WC predicts that CdHgSb2As2 [Pm] (remark: doubtful: it includes the strain energy of another functional's geometry) has an energy of mixing from HgSbAs and CdSbAs in the R3m structure of 3.442 meV/atom.